Calculated properties

Compound	Space group	System	Method	Remark	Result
In2Ca4N	I4_1/amd, tetragonal	-	DFT (r2SCAN)	-	a-axis resistivity at 300 K 31 μΩ·cm; ρ_c(300 K) 110 μΩ·cm
LiKTe	P4/nmm, tetragonal	electrons in the conduction band	r2SCAN with spin–orbit coupling	-	(PF/τ)_max (300 K) 4.8 ×10¹⁰ W/(m K² s); (PF/τ)_max (600 K) 22 ×10¹⁰ W/(m K² s); (PF/τ)_max (900 K) 48 ×10¹⁰ W/(m K² s)
AgPN2	I-42d, tetragonal	-	DFT (r2SCAN)	without LO-TO splitting	highest phonon wavenumber at q = 0 (without LO–TO splitting) 1099 1/cm
BaTi3B4O12	C2, monoclinic	-	r2SCAN+U	-	rms vibrational amplitude of barium along a single axis at T = 0 K 0.037 Å; rms vibrational amplitude of titanium along a single axis at T = 0 K 0.040 Å; rms vibrational amplitude of boron along a single axis at T = 0 K 0.052 Å; rms vibrational amplitude of oxygen along a single axis at T = 0 K 0.058 Å